{"compound": "cubic SiC", "space_group": "F-43m", "system": "substitutional B on the Si site at the Si-core 90° Shockley partial, Burgers vector 1/6⟨112⟩, line along ⟨110⟩, glide plane (111), core structure: glide set, with the double-period reconstruction, one defect per 12.3 Å of line", "method": "r2SCAN", "remark": "not checked against measurements", "Fermi level above the bulk VBM at which the defect at the core changes between charge states +1 and 0 [eV]": 1.40, "Fermi level above the bulk VBM at which the defect at the core changes between charge states 0 and -1 [eV]": 1.47, "+1/0 charge-state transition energy in the bulk crystal, away from the dislocation, referenced to the bulk valence band edge [eV]": 0.01, "0/-1 charge-state transition energy in the bulk crystal, away from the dislocation, referenced to the bulk valence band edge [eV]": 0.13}
{"compound": "hexagonal ZnO", "space_group": "P6₃mc", "system": "O-site As at an a-type TED, Burgers vector 1/3⟨11-20⟩, line along [0001], glide plane (1-100), core structure: 8 ring, one defect per 10.4 Å of line", "method": "r2SCAN", "remark": "not checked against measurements", "Fermi level above the bulk VBM at which the defect at the core changes between charge states +1 and -1 [eV]": 1.07}
{"compound": "cubic Si", "space_group": "Fd-3m", "system": "substitutional Bi on the Si site at the 90° Shockley partial dislocation, Burgers vector 1/6⟨112⟩, line along ⟨110⟩, glide plane (111), core structure: glide set, with the single-period reconstruction, one defect per 15.4 Å of line", "method": "r2SCAN", "remark": "not checked against measurements", "Fermi level above the bulk VBM at which the defect at the core changes between charge states +1 and 0 [eV]": 0.55}
{"compound": "GaAs", "space_group": "F-43m", "system": "interstitial Ni at the Ga core of the Frank partial of vacancy type, Burgers vector 1/3⟨111⟩, line along ⟨110⟩, fault plane (111), lowest core structure found, one defect per 16.0 Å of line", "method": "r2SCAN", "remark": "not checked against measurements", "+1/0 charge-state transition energy in the bulk crystal, away from the dislocation, referenced to the bulk valence band edge [eV]": 0.17}
{"compound": "cubic GaP", "space_group": "F-43m", "system": "Ga vacancy at the Ga-core Lomer dislocation, Burgers vector 1/2⟨110⟩, line along ⟨110⟩, glide plane (001), core structure: 5/7 ring, one defect per 15.4 Å of line", "method": "r2SCAN", "remark": "not checked against measurements; the crystal between the cell's cores is strongly sheared; a neighbour fills the vacancy at the core or in the bulk", "+3/+1 charge-state transition energy in the bulk crystal, away from the dislocation, referenced to the bulk valence band edge [eV]": 0.11, "+1/-2 charge-state transition energy in the bulk crystal, away from the dislocation, referenced to the bulk valence band edge [eV]": 0.65, "-2/-3 charge-state transition energy in the bulk crystal, away from the dislocation, referenced to the bulk valence band edge [eV]": 0.90}
{"compound": "cubic ZnTe", "space_group": "F-43m", "system": "sodium interstitial at the Zn-core 30-degree Shockley partial, Burgers vector 1/6⟨112⟩, line along ⟨110⟩, glide plane (111), core structure: glide set, unreconstructed, one defect per 17.3 Å of line", "method": "HSE06 on r2SCAN geometries", "remark": "not checked against measurements; includes the potential of a charged line, which depends on the cell", "Fermi level above the bulk VBM at which the defect at the core changes between charge states +1 and -1 [eV]": 1.01}
{"compound": "InP", "space_group": "F-43m", "system": "C on P's site at the In core of the 30° Shockley partial, Burgers vector 1/6⟨112⟩, line along ⟨110⟩, glide plane (111), core structure: glide set, with its core atoms paired along the line, one defect per 16.7 Å of line", "method": "r2SCAN", "remark": "not checked against measurements; includes the potential of a charged line, which depends on the cell", "Fermi level above the bulk VBM at which the defect at the core changes between charge states +1 and -1 [eV]": 0.89}
{"compound": "hexagonal AlN", "space_group": "P6₃mc", "system": "Mg_i at the mixed-type threading dislocation (b = a+c), Burgers vector b = 1/3⟨11-23⟩, ξ ∥ [0001], glide plane (1-100), most stable core structure found, defect spacing of 10.0 Å along the dislocation line", "method": "HSE06 on r2SCAN geometries", "remark": "not checked against measurements", "0/-1 charge-state transition energy in the bulk crystal, away from the dislocation, referenced to the bulk valence band edge [eV]": 5.36, "-1/-2 charge-state transition energy in the bulk crystal, away from the dislocation, referenced to the bulk valence band edge [eV]": 5.46}